Computed values

[DFT-r2SCAN] Cs2La2NbO14Ta3 (space group Cm): volumetric mass density = 6.75 g/cc, energy relative to the most stable decomposition products = -2 meV atom⁻¹, cohesive energy of the solid = 6.80 eV/atom
[DFT-r2SCAN] Cu3LiSe2SiTe2 (space group Pnma): volumetric mass density = 5.49 g/cc, cohesive energy of the solid = 3.43 eV/atom
[DFT-PBEsol] O2PTh2 (space group P-3m1): volumetric mass density = 9.57 g/cc, energy relative to the most stable decomposition products = 33 meV atom⁻¹, density of states at the Fermi level = 0.24 per eV per atom
[DFT-r2SCAN] In2O12Ti5 (space group C2/m): volumetric mass density = 4.57 g/cc, energy relative to the most stable decomposition products = 66 meV atom⁻¹, cohesive energy of the solid = 6.17 eV/atom
[DFT-r2SCAN] Cu2SiTe4Zn (space group Pc): volumetric mass density = 5.71 g/cc, energy relative to the most stable decomposition products = 13 meV atom⁻¹, cohesive energy of the solid = 3.10 eV/atom; vs measured: Cu2SiTe4Zn (tetragonal): density 5.795 g/cm³ (from X-ray cell)
[DFT-r2SCAN] RbMo2O4 (space group P21/m): volumetric mass density = 5.69 g/cc, energy relative to the most stable decomposition products = -16 meV atom⁻¹, cohesive energy of the solid = 5.40 eV/atom
[DFT-r2SCAN] C4Sc3Ta (space group Pm-3m): volumetric mass density = 6.29 g/cc, energy relative to the most stable decomposition products = 175 meV atom⁻¹, cohesive energy of the solid = 6.85 eV/atom, density of states at the Fermi level = 0.40 per eV per atom
[DFT-r2SCAN] K4Nb20O55W (space group P4/m): volumetric mass density = 3.78 g/cc, energy relative to the most stable decomposition products = 70 meV atom⁻¹, cohesive energy of the solid = 6.48 eV/atom